a free-standing (100) film of 6 cation layers cut from polar orthorhombic (Pca21) ZrO2, polar axis c, 1×2 cell, bare, doped with 1 La for Zr and 1 interstitial H per 51 Å² cell, dopants in the second cation layer by r²SCAN+rVV10 (remark: not checked against measurements; includes a move of the H to the surface) -> solution energy relative to hexagonal La₂O₃, H₂O and monoclinic ZrO₂ -0.467 eV per La, Δ(E_vac,near − E_vac,far) on doping (faces near to and far from the dopants) -1.59 eV